* La2Ni2Al [No. 71]: SevenNet-l3i5 (machine-learned potential) E_f -0.5 eV atom⁻¹
* HfZrCN [Pmn21]: r2SCAN atomic volume 13 Å3/atom
* Ba2Au [No. 164]: r2SCAN near-Fermi-level density of states (DOS, window half-width ≈ 0.4 eV) 0.859 states/eV per atom
* SrCa2Zn2P4 [No. 12]: r²SCAN+rVV10 (remark: doubtful: it includes the strain energy of another functional's geometry) formation energy referenced to the C2/m phases of Sr3Zn2P4 and Ca3Zn2P4 25.73 meV/atom